First-principles data

formula & symmetry & system & method & remark & result \\
\hline
*Si$_{3}$H$_{8}$ decomposition to *SiH$_{3}$SiH$_{2}$ + *SiH$_{3}$ over the Si-terminated (10$\bar{1}$2) facet of NbSi$_{2}$ already covered by 5.2 I adatoms per nm² & - & A = 1.53 nm² & rev-vdW-DF2 & this method missed its lab check on clean surfaces' barriers; an adsorbed state may be short-lived; DFT didn't follow the whole path & activation energy from the adsorbed reactant 0.90 eV \\
bixbyite In2O3 & Ia-3 & Mo on In's site next to a vacancy of In, on the In site with 6 O neighbours at a mean 2.19 Å and the In site with 6 O neighbours at a mean 2.19 Å, net spin 1 μB at charge +3 and 0 μB at charge +2 & r2SCAN & one charge is never the lowest (negative U); a lower electronic state was found; such values missed their lab check & effective phonon energy ħΩ in charge state +3, along the +3/+2 configuration coordinate 29 meV; Franck–Condon energy E$_{FC}$ in final charge state +2, from the ground-state geometry of initial charge state +3 1.18 eV; Huang–Rhys factor S for relaxation in charge state +2 from the geometry of charge state +3 37; effective phonon energy ħΩ in charge state +2, along the +3/+2 configuration coordinate 28 meV \\
gas-phase reaction RuH$_{2}$(O)F$_{2}$ + H$_{2}$ → RuH$_{3}$(O)F + HF & - & - & ωB97M-V//ωB97X-D3(BJ) & this method missed its lab check on transition metals' reaction enthalpies; a species has a lower, rearranged form & ΔH of reaction at 298 K -44.5 kJ/mol; reaction free energy ΔG at 100 °C and 1 bar -53.1 kJ/mol; reaction free energy ΔG at 200 °C and 1 bar -55.0 kJ/mol; reaction free energy ΔG at 300 °C and 1 bar -56.8 kJ/mol; reaction free energy ΔG at 400 °C and 1 bar -58.4 kJ/mol \\
dissociation of adsorbed RhF$_{6}$ into adsorbed RhF$_{5}$ and F on F-precovered Rh(111) (9.9 F atoms per nm²) & - & A = 1.01 nm² & optB88-vdW//rev-vdW-DF2 & the same calculation in rev-vdW-DF2 missed its lab check on clean surfaces' barriers; any barrier to entering the layer is left out & energy of the activated complex relative to the reactant in the gas phase -1.44 eV \\